Computed values

GdAu in Cmcm, (010) surface, ending in Gd over Au; DFT-r2SCAN; vacuum work function 3.17 eV
Al₂BiSe₄ in #126, I substitutional on Se; r2SCAN+rVV10 with HSE06 band edges; no-phonon line energy for hole trapping by the defect in charge state 0 2.25 eV; relaxation energy for hole capture in charge state 0 0.71 eV; avg. phonon energy (h⁺ capture at q = 0) 19 meV; lower-bound Huang-Rhys factor for capture of a hole by the defect with charge 0 37.7; classical activation energy for non-radiative capture of a hole by the defect with charge 0 0.83 eV; E<sub>em</sub> (radiative h⁺ capture, initial charge 0) 1.54 eV